Simulation summary

Sr3MnN3 (space group Cmcm) by MACE-MPA-0 (machine-learned potential) => lowest optical phonon at the zone centre (negative if imaginary) 60.40 cm⁻¹
Ba2Zn2GeSn (space group P-6m2), +1.5% uniaxial strain along [0001] by SevenNet-l3i5 (machine-learned potential) => energy relative to the unstrained cell 0.602 meV/atom, uniaxial stress, positive in tension 0.430 GPa
orthorhombic Ca3P2O8 (space group Cmce) by HSE06 => theoretical band gap 5.7 eV
Ti2WAl3 (space group Cmmm) by PET-OMat-S (machine-learned potential) (remark: without LO-TO splitting) => highest zone-center phonon 330 cm-1
SrPtTeO6 (space group P312) by PBEsol => elastic constant C33 110.8 GPa, elastic constant C44 43.56 GPa, Poisson's ratio (Hill average) 0.309, longitudinal speed of sound in a polycrystal 5.027 km/s, transverse speed of sound in a polycrystal 2.641 km/s, elastic Debye temperature 363.2 K
Ag2Cu2TiS4 (space group I-42m) by PBEsol (remark: doubtful) => electron effective mass 0.90 m_e
HgBe2Zn2STe4 (space group P1) by r²SCAN => theoretical band gap 2.0 eV
Fe3Cu5 (space group P2/m) by PBEsol (remark: doubtful) => volume 11 Å³/atom